First-principles data

crystal  symmetry  method  intensity reflection coefficient at 450 nm [%]  intensity reflection coefficient at 550 nm [%]  intensity reflection coefficient at 633 nm [%]  intensity reflection coefficient at 650 nm [%]
VO2Te  C2/m  r²SCAN+U+rVV10  53  48  58  59
CaPt$_2$SnSb  P2$_1$/m, #11  r²SCAN  38  56  59  60
Ag$_5$Sn  C2, #5  r²SCAN  73  74  77  78
CaPtP  P213  r²SCAN  44  41  43  42